DFT results

At the r²SCAN+rVV10 level, the band of the umbrella of CH3 bonded to N (mixed with the antisymmetric deformation of CH3 bonded to N; 2 modes per cell) at the reacting site after the step SiMe3(NMe2) → SiMe3* + NMe2* on clean monoclinic HfO₂(-111) surface (lateral cell size 1.3 nm²) (remark: the product may have lower forms) shows a proportion of the band due to the named motion of 59 %.
According to r²SCAN+rVV10, a surface Ga atom (bonded to 4 O, and to N of the adsorbate; 0.8 Å below the adsorbate-free surface's top heavy atom) beside reacted Sn(NMe2)4 (turned into C8H25N4Sn (with H from the slab, on Ga and O)) on OH-terminated amorphous InGaZnO₄ (6.9 OH nm⁻²) (adsorbed at an areal density of 0.86/nm²) (remark: one small patch, and a learned potential made the glass; the surface is metastable, as it has a lower form; other products may be lower) has a shortest Ga-O bond distance of 1.85 Å, a length of the longest gallium–oxygen bond of 2.02 Å and an interatomic distance of the Ga-N bond (substrate to adsorbate) of 2.01 Å.
According to r²SCAN+rVV10, MoCl5 adsorbed on a full inhibitor layer of (dimethylamino)trimethylsilane (bound by SiMe3(NMe2) + H* → SiC3H9* + C2H7N; 0.7 per nm²) on methylated amorphous SiO2 (a model of SiOCH), with 2.8 Si-CH3 and 1.4 OH per nm² (1.45 nm² cell) (remark: one patch of a glass that a learned potential made; the slab may have a lower form) has a d_min(Cl_molecule–H_surface) of 2.75 Å, a h(Mo) of the precursor above the uppermost heavy atom of the unperturbed layer of -0.6 Å and a Bader charge of the adsorbate of 0.00 e.
At the HSE06 (partly with r²SCAN force constants) + T-matrix and Boltzmann transport level, B replacing C (B_C) in 4H-carborundum (4H, C(k) site, q = -1, defect concentration 1×10²⁰ cm⁻³, free-carrier scattering neglected, directionally averaged) (remark: the same calculation in r2SCAN missed its lab check on dopants that give free carriers; the defect's scattering is probably a little low; the change in the bonds probably reaches beyond the atoms calculated) shows a κ_L (300 K, defect IFC perturbation only) of 430 W/mK.
At the r²SCAN+rVV10 level, a (110) slab in vacuum with 12 cation layers cleaved from bulk rock-salt AlN (space group Fm-3m) (no adsorbates) (remark: not checked against measurements) shows an interlayer spacing between cation layers 1 and 2 (numbered from the surface, averaged over both faces) of 1.202 Å, an interlayer spacing between cation layers 2 and 3 (numbered from the surface, averaged over both faces) of 1.553 Å, an interlayer spacing between cation layers 3 and 4 (numbered from the surface, averaged over both faces) of 1.374 Å, an interlayer spacing between cation layers 4 and 5 (numbered from the surface, averaged over both faces) of 1.450 Å, an interlayer spacing between cation layers 5 and 6 (numbered from the surface, averaged over both faces) of 1.412 Å and an interlayer spacing between cation layers 6 and 7 (numbered from the surface, averaged over both faces) of 1.434 Å.
At the rev-vdW-DF2 level, Rh(acac)2 adsorbed on Si-terminated MnP-type RhSi(011) (axes b < a < c) (acac: acetylacetonate) shows a q_ads (Bader) of -1.78 e, a ΔΦ (after minus before adsorption) at one adsorbate per 1.58 nm² of -0.98 eV and a largest harmonic frequency of the adsorbed species of 3104 1/cm.
According to ωB97M-V//ωB97X-D3(BJ), gas-phase cleavage of the Sr⁺–F bond in SrF⁺ to give Sr⁺ and F (remark: not checked against measurements) has a ΔE of dissociation at 0 K of 5.86 eV.
According to RPBE + Boltzmann transport, AlCNb₂ MAX phase [P6₃/mmc, no. 194] (remark: the same calculation in r2SCAN missed its lab check) has an a-axis phonon-limited resistivity at 295 K of 13.7 μΩ-cm, a phonon-limited electrical resistivity along c at 295 K of 59.1 μΩ-cm and a ρ_ph,avg at 295 K (average over directions) of 18.4 μΩ-cm.